Computed values

Calculations on monoclinic CoLiF4 (P21/c, No. 14) (uniaxially strained by -2% along [100]) with PBE (remark: not the ground state; doubtful: the gap is so narrow that the bands may be inverted) yield a hole effective mass m_h* harmonically averaged over directions of 6.967 mₑ.
With r2SCAN, we obtain for tetragonal Zn2Na2O3 (P43212, No. 96) (biaxially strained by +1% in the (100) plane) a hole effective mass m_h* harmonically averaged over directions of 1.007 mₑ, an energy difference ΔE with respect to the unstrained lattice of 0.988 meV per atom and an avg. in-plane stress (+ = tension) of 1.297 GPa.
With LDA, we obtain for tetragonal GeSi9 (I-4, No. 82) a hole effective mass m_h* harmonically averaged over directions of 0.215 mₑ.
With PBE, we obtain for Pb3S2Se (P-3m1) (remark: doubtful: the gap is so narrow that the bands may be inverted) a hole effective mass m_h* harmonically averaged over directions of 0.097 mₑ.
With PBEsol, we obtain for trigonal Ga3PAs2 (P3m1, No. 156) (uniaxially strained by -1% along [1-100]) a hole effective mass m_h* harmonically averaged over directions of 0.142 mₑ, an energy difference ΔE with respect to the unstrained lattice of 0.900 meV per atom and a stress along the uniaxial loading direction (positive for tension) of -1.227 GPa.
With LDA, we obtain for WMoS4 (P-6m2) (+2% uniaxial strain along [11-20]) a hole effective mass m_h* harmonically averaged over directions of 0.636 mₑ.
Calculations on orthorhombic Ge3CO8 (Cmmm, No. 65) with PBEsol yield a hole effective mass m_h* harmonically averaged over directions of 1.477 mₑ.
Calculations on rhombohedral Sr2Cl2BrI (R3m, No. 160) with PBEsol yield a hole effective mass m_h* harmonically averaged over directions of 1.509 mₑ.